Calculated properties

TaCoNiSi3(11-20) (R3m), 5.8 Å thick film by SOGGA => electronic density of states near the Fermi level (within about 0.2 eV) 0.445 states/eV per atom
aluminate sodalite Cd4Al6O12Te, Cd_i⁰ center, 46-atom supercell, elemental reference states by SOGGA (remark: doubtful: it includes the strain energy of another functional's geometry) => defect formation enthalpy ΔHf 1.99 eV
W5As4(110) (I4/m), 13.6 Å thick film by HISS => computed energy band gap 0.00 eV
CuPt-ordered InP0.5As0.5(11-20), 8.5 Å thick film by r²SCAN => computed smallest direct gap 1.385 eV
MgY2SiO6 (R-3), neutral Si vacancy, 40-atom cell, from the pure elements by r2SCAN+D3(BJ) => defect formation enthalpy ΔHf 15.28 eV
ZnSiSb2(110) (I-42d), 8.5 Å thick film by MS1 (remark: doubtful: it includes the strain energy of another functional's geometry) => γ_surf 0.64 J m-2
BaCdOS(11-20) (P63mc), 4.2 Å thick film by HISS => computed energy band gap 3.86 eV
ordered AlAs0.2Sb0.8(100) (Imm2), 4.3 Å thick film by MS-PBEl (remark: doubtful: it includes the strain energy of another functional's geometry) => γ_surf 0.51 J m-2
ThPt2Si2 (Fmmm) by r2SCAN+SOC => cell volume per atom 17.9 Å^3/atom
Sr2MgAg (P4/mmm), (110) surface, 11.1 Å film by r²SCAN (remark: doubtful) => electronic density of states near the Fermi level (within about 0.2 eV) 0.780 states/eV per atom
InGaSe2 (P-6m2), Br substituting for Se (site 2 of 4), 1 in 24 by r2SCAN+D4 (remark: doubtful) => computed largest gap near EF 0.639 eV
CaFeCoC2 (I-4m2) by r2SCAN+rVV10 => electronic density of states near the Fermi level (within about 0.2 eV) 0.402 states/eV per atom
HgTe (P3221), Ca substituting for Hg, 16.7% Ca by HSE12 => computed largest gap near EF 1.759 eV, computed E_gap (HOMO-LUMO) 1.759 eV; vs lab value: undoped HgTe (phase not stated): band gap = 0.0 eV (zero-gap material)
Sc3Rh (Pnma), (110) surface, 7.8 Å film by r2SCAN+D3(BJ) => electronic density of states near the Fermi level (within about 0.2 eV) 1.258 states/eV per atom
AuAg (P-3m1), He_i⁰ center, 36-atom supercell by r²SCAN => maximum change in position of a host atom 0.207 angstrom
K2Li2SeTe (P4mm), V_Se⁰ center, 48-atom supercell by DD-r2SCANH => computed largest gap near EF 2.237 eV, computed E_gap (HOMO-LUMO) 2.236 eV
VRh2Pt (Ama2), (100) surface, 6.5 Å film by HISS => electronic density of states near the Fermi level (within about 0.2 eV) 0.680 states/eV per atom
Mg4Te3Se (Pm-3m) by HSE06 => cell volume per atom 24.7 Å^3/atom
Zn5HgSe4Te2 (P31m) by r²SCAN => hole effective mass (harmonic mean over directions) 0.261 m_e, energy relative to the composition-weighted average of Hg3Se2Te and Zn3Se2Te in their P31m forms 2.636 meV per atom
RbCuH2 (Fd-3m) by LDA => bulk elastic modulus 48 GPa
CsRb2Ag3As2 (R-3m) by PET-OMat-S (machine-learned potential) => formation energy per atom -0.36 eV atom⁻¹
LiCrSe2 (R-3m) by r2SCAN+rVV10 => CBM effective mass 0.82 m_e
SrCO3(110) (Ama2), 8.0 Å thick film by HISS => computed energy band gap 6.15 eV
Zr5Pb3P (P63/mcm), V_P⁰ center, 36-atom supercell, elemental reference states by r2SCAN+rVV10 => defect formation enthalpy ΔHf 2.56 eV